rVV10 run on ordered In₀.₅Ga₀.₅S (R3m, no. 160), on the lattice of InGaSe2 (remark: doubtful: the gap is so narrow that the bands may be crossed or inverted) finished: calculated electronic band gap = 0.1 eV
DFT (r2SCAN) run on AcHgO6I (P312), +1.5% biaxial strain in the (0001) plane finished: cell volume per atom = 16 Å³/atom
hybrid DFT (HSE06) run on L11 CuNi (R-3m) (remark: doubtful) finished: total magnetic moment per atom = 0.5 μB/atom
DFT (r2SCAN) run on Ti₄LiCu (Cmmm, no. 65) finished: mass density = 4.620 g/cm3, average distance from each atom to its closest neighbor = 2.748 Å, a-axis length = 4.137 Å, b lattice parameter = 10.98 Å, cell parameter along the c axis = 4.145 Å, mean radius of the first coordination shell around the titanium site = 2.853 Å
r²SCAN+D3(BJ)-ATM run on CsKRbIrH₆ (F4̄3m, no. 216) finished: ε∞ (isotropic average) = 3.304, mean long-wavelength refractive index = 1.818, double refraction (ne − no) = 0.000
hybrid DFT (HSE06) run on RbSnGaF6 (P1) finished: calculated direct gap Eg,dir = 5.935 eV
r²SCAN+rVV10 run on NbMo₂Se₂Te₄ (P3m1, no. 156), at 1.5 GPa finished: cell volume per atom = 24 Å³/atom
PBEsol+D3(BJ) run on GaSiO₃ (P3̄1m, no. 162) (remark: doubtful: it includes the strain energy of another functional's geometry) finished: formation energy = -2.4 eV/atom